First-principles data

## YAB (yttrium aluminium borate) [R32, no. 155]
diffusion Monte Carlo on cohesion (with LDA's fixed nodes) results
cohesive energy by diffusion Monte Carlo: 6.75 eV per atom

## trigonal diyttrium dioxide sulfide
diffusion Monte Carlo on cohesion (with LDA's fixed nodes) results
cohesive energy by diffusion Monte Carlo: 6.99 eV per atom

## antifluorite rubidium(I) oxide
diffusion Monte Carlo on cohesion (with LDA's fixed nodes) results
cohesive energy by diffusion Monte Carlo: 2.55 eV per atom
measured: cohesive energy 179.8 kcal/mol (experimental atomization energy per formula unit)

## zinc-blende boron nitride
diffusion Monte Carlo on cohesion (with LDA's fixed nodes) results
cohesive energy by diffusion Monte Carlo: 6.82 eV per atom
measured: cohesive energy 6.5 eV per atom (cubic, corrected for zero-point energy)

## (SeOF3)(AsF6) [Pnma, no. 62]
diffusion Monte Carlo on cohesion (with LDA's fixed nodes) results
cohesive energy by diffusion Monte Carlo: 3.13 eV per atom

## Mg2BN2Br [C2/c]
diffusion Monte Carlo on cohesion (with LDA's fixed nodes) results
cohesive energy by diffusion Monte Carlo: 4.66 eV per atom

## Ba4SbAsO [I4mm, no. 107]
diffusion Monte Carlo on cohesion (with LDA's fixed nodes) results
cohesive energy by diffusion Monte Carlo: 3.97 eV per atom

## Al2SiSe [I-42d, no. 122]
diffusion Monte Carlo on cohesion (with LDA's fixed nodes) results
cohesive energy by diffusion Monte Carlo: 3.96 eV per atom

## Na2BeCl4 [Pnma]
diffusion Monte Carlo on cohesion (with LDA's fixed nodes) results
cohesive energy by diffusion Monte Carlo: 3.529 eV per atom

## CON6 [Pnma]
diffusion Monte Carlo on cohesion (with LDA's fixed nodes) results
cohesive energy by diffusion Monte Carlo: 4.38 eV per atom

## antiperovskite Mg3SbN
diffusion Monte Carlo on cohesion (with LDA's fixed nodes) results
cohesive energy by diffusion Monte Carlo: 3.12 eV per atom

## diarsenic pentasulfide [Fdd2, no. 43]
diffusion Monte Carlo on cohesion (with LDA's fixed nodes) results
cohesive energy by diffusion Monte Carlo: 2.92 eV per atom

## Li2BaTe2 [Pnma, no. 62]
diffusion Monte Carlo on cohesion (with LDA's fixed nodes) results
cohesive energy by diffusion Monte Carlo: 3.61 eV per atom

## Rb2Te2 [P-62m, no. 189]
diffusion Monte Carlo on cohesion (with LDA's fixed nodes) results
cohesive energy by diffusion Monte Carlo: 2.66 eV per atom

## Sr2SeCl2 [P-3m1]
diffusion Monte Carlo on cohesion (with LDA's fixed nodes) results
cohesive energy by diffusion Monte Carlo: 4.42 eV per atom

## KH2PO3S [Cm, no. 8]
diffusion Monte Carlo on cohesion (with LDA's fixed nodes) results
cohesive energy by diffusion Monte Carlo: 4.14 eV per atom

## dirubidium disulfide [P-62m, no. 189]
diffusion Monte Carlo on cohesion (with LDA's fixed nodes) results
cohesive energy by diffusion Monte Carlo: 2.98 eV per atom

## Ca3BN3 [P4/mmm, no. 123]
diffusion Monte Carlo on cohesion (with LDA's fixed nodes) results
cohesive energy by diffusion Monte Carlo: 4.93 eV per atom

## Sr3Al2N4 [Pnna]
diffusion Monte Carlo on cohesion (with LDA's fixed nodes) results
cohesive energy by diffusion Monte Carlo: 4.68 eV per atom

## MgO [Fm-3m]
diffusion Monte Carlo on cohesion (with LDA's fixed nodes) results
cohesive energy by diffusion Monte Carlo: 5.15 eV per atom
measured: cohesive energy 998.5 kJ/mol (standard enthalpy of atomization)

## Sr2CaO3 [Fddd, no. 70]
diffusion Monte Carlo on cohesion (with LDA's fixed nodes) results
cohesive energy by diffusion Monte Carlo: 5.29 eV per atom

## SiTeS [C2/m]
diffusion Monte Carlo on cohesion (with LDA's fixed nodes) results
cohesive energy by diffusion Monte Carlo: 3.76 eV per atom

## barium metasilicate [P21/c, no. 14]
diffusion Monte Carlo on cohesion (with LDA's fixed nodes) results
cohesive energy by diffusion Monte Carlo: 6.25 eV per atom

## Na4MgSi2Se6 [C2]
diffusion Monte Carlo on cohesion (with LDA's fixed nodes) results
cohesive energy by diffusion Monte Carlo: 3.52 eV per atom

## K3SiTe3 [C2/m, no. 12]
diffusion Monte Carlo on cohesion (with LDA's fixed nodes) results
cohesive energy by diffusion Monte Carlo: 3.06 eV per atom

## SrSbF5 [Pbcm, no. 57]
diffusion Monte Carlo on cohesion (with LDA's fixed nodes) results
cohesive energy by diffusion Monte Carlo: 4.48 eV per atom

## calcium diazide [Fddd, no. 70]
diffusion Monte Carlo on cohesion (with LDA's fixed nodes) results
cohesive energy by diffusion Monte Carlo: 4.43 eV per atom

## Be2PN3 [Cmc21, no. 36]
diffusion Monte Carlo on cohesion (with LDA's fixed nodes) results
cohesive energy by diffusion Monte Carlo: 5.26 eV per atom

## Sr3AlO4F [I4/mcm]
diffusion Monte Carlo on cohesion (with LDA's fixed nodes) results
cohesive energy by diffusion Monte Carlo: 5.64 eV per atom

## CaBePH [P3m1]
diffusion Monte Carlo on cohesion (with LDA's fixed nodes) results
cohesive energy by diffusion Monte Carlo: 3.58 eV per atom

## Si2ON2 [Cmc21]
diffusion Monte Carlo on cohesion (with LDA's fixed nodes) results
cohesive energy by diffusion Monte Carlo: 6.26 eV per atom

## lime (CaO)
diffusion Monte Carlo on cohesion (with LDA's fixed nodes) results
cohesive energy by diffusion Monte Carlo: 5.52 eV per atom
measured: cohesive energy 5.5045 eV per atom (cubic, 0 K)